Calculated properties

## RbSnP (R3m)
MVS results
electron band mass: 0.39 mₑ

## Ba₂CdSe₂F₂ (P-4m2)
r2SCAN results
electron band mass: 0.33 mₑ

## Al₂GaP₃Ge₃S₃ (P31m)
LDA results
electron band mass: 0.41 mₑ

## KAlS₂ (Ama2)
r2SCAN results
electron band mass: 0.39 mₑ